DFT results

| crystal | symmetry | case | theory | remark | result |
|---|---|---|---|---|---|
| Ti12PtIn3 | P4/mmm | neutral Pt-on-In antisite (site 2 of 2), 32-atom cell | HSE | - | DOS near EF (about ±0.4 eV) 0.909 states/eV per atom |
| TaMoS₃Se | P3m1 | substitutional Bi on the Se site (next to 3 Ta), on 1 of 6 sublattice sites | r²SCAN+D3(BJ)-ATM | - | DOS near EF (about ±0.4 eV) 0.330 states/eV per atom |
| Y3Rh2AuIn3 | P31m | neutral Rh vacancy, 27-atom cell | HSE | - | DOS near EF (about ±0.4 eV) 0.527 states/eV per atom |
| ordered Sr₀.₅Ca₀.₅Cu₂Al₃ | P6/mmm | - | LDA | doubtful | DOS near EF (about ±0.4 eV) 0.320 states/eV per atom |
| InSnSb | P3m1 | substitutional Ga on the Sn site, with 16.7% gallium | HSEsol | - | DOS near EF (about ±0.4 eV) 0.334 states/eV per atom |
| CaPd₄Ge₂ | P4₂/mnm | substitutional Ag on the Pd site, on 1 of 16 sublattice sites | r²SCAN+rVV10 | - | DOS near EF (about ±0.4 eV) 0.436 states/eV per atom |
| In₃BiTe₂ | I4/mmm | - | GGA-PBEsol | - | DOS near EF (about ±0.4 eV) 0.360 states/eV per atom |
| RuCo₂CuAl₄ | R3̄m | neutral Co vacancy, 32 atoms per supercell | GGA-PBEsol | - | DOS near EF (about ±0.4 eV) 0.500 states/eV per atom |
| Nb₇Mo₅ | Cmmm | - | GGA-PBEsol | - | DOS near EF (about ±0.4 eV) 0.815 states/eV per atom |
| Sr2Rh5Ge4 | Fmmm | - | OFR2 | - | DOS near EF (about ±0.4 eV) 0.397 states/eV per atom |
| ordered ScAs₀.₃₇₅P₀.₁₂₅Sb₀.₅ | I4/mmm | - | mBEEF | - | DOS near EF (about ±0.4 eV) 0.134 states/eV per atom |
| Ba₂Au₄Ga₃Sb | C222 | - | HSE | - | DOS near EF (about ±0.4 eV) 0.412 states/eV per atom |
| CeMo₂CSi₂ | P4/mmm | neutral Ce vacancy, 24 atoms per supercell | revTPSS | - | DOS near EF (about ±0.4 eV) 0.844 states/eV per atom |
| LiIrF₆ | R3̄ | - | rVV10+SOC | - | DOS near EF (about ±0.4 eV) 0.390 states/eV per atom; maximum atom-resolved spin moment 0.855 Bohr magnetons; largest orbital moment magnitude on any atom 0.346 Bohr magnetons |
| V₂Pt₉Zn | P4/mmm | neutral Pt vacancy (site 3 of 4), 48 atoms per supercell | GGA-PBEsol | - | DOS near EF (about ±0.4 eV) 0.842 states/eV per atom; spin polarization ratio near the Fermi energy 38.10 %; net spin magnetization integrated over the cell 4.656 Bohr magnetons; maximum atom-resolved spin moment 0.855 Bohr magnetons |
| Rh₃Cu₅ | R3̄m | neutral Rh antisite on the Cu site (site 3 of 3), 32 atoms per supercell | r²SCAN+SOC | - | DOS near EF (about ±0.4 eV) 0.962 states/eV per atom |